Simulation summary

gaseous Mo(PhEt)2, name: bis(ethylbenzene)molybdenum | binary-encounter-Bethe (BEB) theory on Hartree-Fock orbitals with an ωB97M-V threshold (remark: not checked against measurements; Hartree-Fock's electronic state may differ from DFT's) | total electron-impact ionization cross section at 8 eV: 3.53 Å² | total electron-impact ionization cross section at 10 eV: 5.76 Å² | total electron-impact ionization cross section at 12 eV: 8.42 Å² | total electron-impact ionization cross section at 15 eV: 12.9 Å² | total electron-impact ionization cross section at 20 eV: 21.7 Å² | total electron-impact ionization cross section at 30 eV: 34.4 Å²